DFT results

| Compound | Case | Method | Remark | Thermochemical threshold at 0 K [eV] |
|---|---|---|---|---|
| ionizing collision of an electron with a free CBrI3 molecule producing CBrI2 + I⁺ + 2e | - | r2SCAN-D4//ωB97X-D3(BJ) | - | 11.75 |
| gas-phase dissociative ionization e⁻ + GeH3(vinyl) → GeH3 + C2H3⁺ + 2 e⁻ | - | PBE0-D3(BJ)//ωB97X-D3(BJ) | not checked against measurements | 12.24 |
| the gas-phase dissociative electron attachment e⁻ + MeCpH → C6H7 (SMILES [CH2]C1=CC=CC1) + H⁻ | parent molecule: 1-methylcyclopentadiene | ωB97M-V//ωB97X-D3(BJ) | not checked against measurements | 2.71 |
| gas-phase dissociative ionization e⁻ + Mo(NtBu)H2 → MoH2 + NtBu⁺ (rearranged) + 2 e⁻ | - | r2SCAN-D4//ωB97X-D3(BJ) | not checked against measurements | 10.21 |
| the gas-phase ion-pair formation e⁻ + CoCp(CO) → Co(CO)⁺ + Cp⁻ + e⁻ | - | CCSD(T)//ωB97X-D3(BJ) | not checked against measurements; some of this molecule's thresholds have a large triples correction | 9.32 |
| the gas-phase dissociative ionization e⁻ + SnMeCl3 → SnMeCl2 + Cl⁺ + 2 e⁻ | - | CCSD(T)//ωB97X-D3(BJ) | not checked against measurements | 16.71 |
| gas-phase dissociative electron attachment e⁻ + BMe2Br → BMe2⁻ + Br | - | ωB97M-V//ωB97X-D3(BJ) | not checked against measurements | 4.50 |
| gas-phase dissociative ionization e⁻ + InH2(SMe) → InH2 + SMe⁺ + 2 e⁻ | - | PBE0-D3(BJ)//ωB97X-D3(BJ) | not checked against measurements | 12.16 |
| gas-phase dissociative ionization e⁻ + BMe3(PH3) → BMe2(PH3)⁺ + CH3 + 2 e⁻ | - | r2SCAN-D4//ωB97X-D3(BJ) | not checked against measurements | 8.86 |
| gas-phase ion-pair formation e⁻ + InH(OMe) → In(OMe)⁺ + H⁻ + e⁻ | - | ωB97M-V//ωB97X-D3(BJ) | not checked against measurements | 8.38 |
| gas-phase dissociative ionization e⁻ + BMeI2 → BI2⁺ + CH3 + 2 e⁻ | - | ωB97M-V//ωB97X-D3(BJ) | not checked against measurements | 11.22 |
| electron-impact fragmentation of TiH2F2 gas into the cation TiHF2⁺ and the atomic anion H⁻ | - | r2SCAN-D4//ωB97X-D3(BJ) | not checked against measurements | 10.58 |